Fe2S3 (P-4)
functional: r2SCAN
mass density: 3.09 g/cm^3
ΔE vs. competing phases: 96 meV per atom
cohesive energy Ec: 4.08 eV atom⁻¹
experiment: Fe2S3 (phase not stated): density = 4.3 g/cm³ (given as specific gravity)

C15 HfNi2 (Fd-3m)
functional: r2SCAN
compression modulus: 195 GPa

Ba3OsON4 (I4/mcm), (1 1 2) slab
functional: PET-MAD
MLIP molecular adsorption energy of H2O (MLIP-relaxed structures): -1.27 eV
H2O dissociation final-state energy EFS (adjacent fragments, ML potential energies and geometries): -1.69 eV

CsAuF4 (Immm)
functional: r2SCAN+rVV10
cell volume per atom: 18.0 A^3/atom

Fe5F14 (C2)
functional: r2SCAN+U
cell volume per atom: 14.5 A^3/atom

TlBa2TaO6 (I4/m)
functional: r2SCAN
mass density: 8.40 g/cm^3
ΔE vs. competing phases: -38 meV per atom
cohesive energy Ec: 5.79 eV atom⁻¹

MnWBr4 (C2)
functional: r2SCAN+U+rVV10
theoretical bandgap energy: 2.84 eV

Cs4Ag5O10 (P2/m)
functional: r2SCAN
cell volume per atom: 20.8 A^3/atom

Fe2NiBe3 (R-3m)
functional: r2SCAN
enthalpy of formation: -0.20 eV atom⁻¹

SrEuOs4P4 (P4/mmm)
functional: r2SCAN
G-modulus: 56 GPa
modulus of elasticity in tension: 142 GPa

LaLuSc2O6 (Pmc2_1)
functional: r2SCAN
magnetic moment: 0.00 μ_B/atom

Co2MnS6 (Pnnm)
functional: PBE
mass density: 4.82 g/cm^3
ΔE vs. competing phases: 6 meV per atom
cohesive energy Ec: 4.03 eV atom⁻¹
N(EF): 0.36 per eV per atom